At the r2SCAN on r2SCAN+rVV10 geometries level, the adsorbed product of the step O-Si(nPr)(OMe)2* + H → O-Si(OMe)2* + C3H8 (earlier: Si(nPr)(OMe)3 binds at O-H and loses OMe as MeOH) on α-cristobalite SiO$_2$(101) surface with 4.9 single silanol groups per nm² (θ = 0.61 nm⁻²) (remark: the product may have lower forms) shows a shift of the vacuum level by the adsorbate (relative to the adsorbate-free surface) of -0.52 eV.
At the r2SCAN on r2SCAN+rVV10 geometries level, intact adsorbed AlEt3 on bare Si(100), with buckled dimers (p(2×2)) (coverage 0.85 per nm²) (remark: at best metastable, as a reacted form is lower) shows a shift of the vacuum level by the adsorbate (relative to the adsorbate-free surface) of -0.22 eV.
According to r2SCAN on r2SCAN+rVV10 geometries, intact adsorbed AlMe2Cl on amorphous Al$_2$O$_3$ with 7.2 OH groups/nm² (θ = 0.90 nm⁻²) (remark: one small patch, and a learned potential made the glass; the surface is metastable, as it has a lower form; a bond of the surface opens) has a shift of the vacuum level by the adsorbate (relative to the adsorbate-free surface) of 0.26 eV.
According to r2SCAN on r2SCAN+rVV10 geometries, the adsorbed product of the step O-AlMeCl* + H2O → O-AlCl(OH)* + CH4 (earlier: AlMe2Cl monomer binds at O-H and loses Me as CH4) on amorphous InGaZnO$_4$ with 6.9 OH groups/nm² (θ = 0.86 nm⁻²) (remark: one small patch, and a learned potential made the glass; the surface is metastable, as it has a lower form; the product may have lower forms) has a shift of the vacuum level by the adsorbate (relative to the adsorbate-free surface) of 0.49 eV.
According to r2SCAN on r2SCAN+rVV10 geometries, reacted SiF4 (split into F3Si (on Hf and O) and F (on Hf)) on bare, unpassivated ($\bar{1}$11) surface of the monoclinic polymorph of HfO$_2$ (θ = 0.76 nm⁻²) (remark: other products may be lower) has a shift of the vacuum level by the adsorbate (relative to the adsorbate-free surface) of 0.22 eV.
According to r2SCAN on r2SCAN+rVV10 geometries, intact adsorbed SiMe3(NMe2) on unpassivated germanium (100) in the p(2×2) tilted-dimer structure (θ = 0.78 nm⁻²) has a shift of the vacuum level by the adsorbate (relative to the adsorbate-free surface) of -1.10 eV.